Computed values

Compound  Space group  Case  Theory  Remark  Result  expt.
TiIr3O8  Cmmm, orthorhombic  +2% [001] uniaxial strain, lateral dimensions fixed  DFT (PBEsol)  -  DOS near EF (about ±0.4 eV) 0.416 states/eV per atom; σ_uniaxial (tensile > 0) 10.35 GPa  -
CuAl2O4  Fd-3m  -  DFT-LDA  -  DOS near EF (about ±0.4 eV) 0.528 states/eV per atom; spin polarisation of the electronic states near the Fermi level -53.84 %; maximum spin magnetic moment on a single atom 0.602 μ_B  -
YNbSe2Te2  P-6m2, hexagonal  -  DFT-LDA  -  DOS near EF (about ±0.4 eV) 0.853 states/eV per atom  -
Co3NiSi8  Cmmm, orthorhombic  8 GPa  rSCAN  -  DOS near EF (about ±0.4 eV) 0.249 states/eV per atom  -
HfZr3Ti2N6  P-3m1, trigonal  +3% [11-20] uniaxial strain, lateral dimensions fixed  DFT (PBE)  -  DOS near EF (about ±0.4 eV) 0.354 states/eV per atom  -
Hf3Al3C5  P63/mmc, hexagonal  under biaxial strain of +2% in the (0001) plane  rSCAN  -  DOS near EF (about ±0.4 eV) 0.080 states/eV per atom  -
V2TaNbO8  Imm2, orthorhombic  without spin polarization  DFT (r2SCAN)  -  DOS near EF (about ±0.4 eV) 0.514 states/eV per atom  -
TiMoS3Se  P3m1, trigonal  under biaxial strain of -0.75% in the (0001) plane  DFT-LDA  -  DOS near EF (about ±0.4 eV) 0.305 states/eV per atom  -
InAu3O2  Pmma, orthorhombic  -  DFT-LDA  -  DOS near EF (about ±0.4 eV) 0.198 states/eV per atom  -
NbMo3S8  Pmm2, orthorhombic  -  DFT-LDA  -  DOS near EF (about ±0.4 eV) 0.239 states/eV per atom  -
Zr2CN  P-3m1, trigonal  -  DFT (PBE)  -  DOS near EF (about ±0.4 eV) 0.236 states/eV per atom; energy relative to the ordered P3m1 structure 16.64 meV/atom  -
VSe4  C2/c, monoclinic  -  rev-vdW-DF2  -  DOS near EF (about ±0.4 eV) 0.308 states/eV per atom  -
CdCoO2  Pmc21  spins alternating (100) planes  DFT (r2SCAN)  -  DOS near EF (about ±0.4 eV) 0.188 states/eV per atom; maximum spin magnetic moment on a single atom 2.585 μ_B  -
Ba3Mg2Hf3As10  Amm2, orthorhombic  in the Ba3Mg2Hf3Sb10 lattice  revPBE  -  DOS near EF (about ±0.4 eV) 0.380 states/eV per atom  -
Li4Co4PAs3  Amm2  -  DFT (PBE)  -  DOS near EF (about ±0.4 eV) 0.605 states/eV per atom  -
W3Mo2Si10  Fmmm, orthorhombic  +3% strain applied along the [100] axis  DFT (PBEsol)  -  DOS near EF (about ±0.4 eV) 0.123 states/eV per atom; E_strained − E_unstrained 15.94 meV/atom; σ_uniaxial (tensile > 0) 12.56 GPa  -
Mn3SnO  R-3m, rhombohedral  in the Mn3SnC lattice  DFT (PBE)  -  DOS near EF (about ±0.4 eV) 0.797 states/eV per atom; maximum spin magnetic moment on a single atom 2.276 μ_B  -
ScB7P8  Pmm2  -  DFT-LDA  -  DOS near EF (about ±0.4 eV) 0.165 states/eV per atom  -
TaHf2C2Si  P3m1, trigonal  -  DFT-LDA  -  DOS near EF (about ±0.4 eV) 0.319 states/eV per atom  -
Si7C4Ge3  Imm2  -  LAK  -  DOS near EF (about ±0.4 eV) 0.148 states/eV per atom  -
YBi2  Cmce, orthorhombic  +3.6% shear deformation between [001] and [100]  DFT (PBEsol)  -  DOS near EF (about ±0.4 eV) 0.431 states/eV per atom; E_strained − E_unstrained 0.811 meV/atom; tangential stress 0.106 GPa  -
HfZrNb2O8  Pm, monoclinic  -1.5% strain applied along the [001] axis  DFT (PBE)  doubtful  DOS near EF (about ±0.4 eV) 0.432 states/eV per atom  -
In2GaAlO4  P312, trigonal  -  DFT (PBEsol)  -  DOS near EF (about ±0.4 eV) 0.035 states/eV per atom; energy relative to the ordered P-3m1 structure -2.991 meV/atom  -
Mo3IrO8  R-3, rhombohedral  ε_biax = -2.4% in the (0001) plane, all other strains zero  DFT (PBE)  -  DOS near EF (about ±0.4 eV) 0.374 states/eV per atom; spin polarisation of the electronic states near the Fermi level 37.40 %; maximum spin magnetic moment on a single atom 0.837 μ_B; mean in-plane stress σ∥ (positive = tensile) -16.94 GPa  -
Al3N2P  P3m1  -  DFT (PBEsol)  -  DOS near EF (about ±0.4 eV) 0.130 states/eV per atom  -
Co3Ni5Si8  Pm, monoclinic  +2% strain applied along the [001] axis  RPBE  -  DOS near EF (about ±0.4 eV) 0.348 states/eV per atom  -
CsRbOs4O12  I-4m2, tetragonal  -  DFT (r2SCAN)  -  DOS near EF (about ±0.4 eV) 0.534 states/eV per atom  -
Ti2Nb3VN6  P3m1, trigonal  -  rev-vdW-DF2  -  DOS near EF (about ±0.4 eV) 0.502 states/eV per atom  -
La5Sn3  P63/mcm, hexagonal  -  DFT (PBEsol)  -  DOS near EF (about ±0.4 eV) 1.100 states/eV per atom  -
TaNbCo4  P-6m2  -0.8% biaxial strain in the (0001) plane  DFT (PBE)  -  DOS near EF (about ±0.4 eV) 1.486 states/eV per atom; spin polarisation of the electronic states near the Fermi level -6.38 %; maximum spin magnetic moment on a single atom 0.478 μ_B; E_strained − E_unstrained 2.444 meV/atom; mean in-plane stress σ∥ (positive = tensile) -3.018 GPa  -
In2NAs  P3m1, trigonal  under biaxial strain of +1.5% in the (0001) plane  DFT (PBEsol)  -  DOS near EF (about ±0.4 eV) 0.147 states/eV per atom  -
IrFe2Pt  P4/mmm, tetragonal  -  AM05  -  DOS near EF (about ±0.4 eV) 0.945 states/eV per atom; maximum spin magnetic moment on a single atom 2.732 μ_B  FePt0.5Ir0.5 (alloy): ordered moment = 3 μB (powder, for Fe, neutron diffraction)